Computed values

Rh3Cu4 (space group I4/mmm), (110) surface, 5.7 Å film by DFT-PBEsol => work function 5.00 eV
Cu2SiS3(010) slab (space group Fdd2), slab thickness = 16.5 Å by r²SCAN+D3(BJ)-ATM => ionization potential 5.30 eV
FePd3 intermetallic (space group I4/mmm), neutral Pd vacancy (site 1 of 2), in the iron-rich limit, using a cell of 32 atoms by DFT (r2SCAN) (remark: doubtful: it includes the strain energy of another functional's geometry) => formation energy 0.92 eV
TaNbCrRu (space group P4mm), (110) surface, 6.6 Å film by DFT-PBEsol => work function 4.64 eV